DFT results

r2SCAN gives an O atom (bonded to 2 In, 1 Ga and 1 Zn; to 2 In and 1 Ga without the defect; 3.04 Å from the defect) at interstitial H (charge -1; as a hydroxyl; nearest metals Ga at 2.5 Å, Ga at 2.5 Å, Zn at 2.6 Å, Zn at 3.0 Å and In at 3.3 Å) in a-InGaZnO4 (remark: not checked against measurements; a learned potential made the glass; it may ionize in a larger cell; metals trap two of the electrons, and in HSE06 such forms are almost never as stable as charge +1; includes a lasting rearrangement of the glass; without the cell's charged background, about 0.2 eV higher per unit of positive charge; with the core hole its sign may differ) an O 1s binding energy shift in the initial-state approximation, relative to the O mean in the pristine film of 0.05 eV and an initial-state O 1s core-level binding energy shift relative to the same atom in the defect-free structure of 0.41 eV.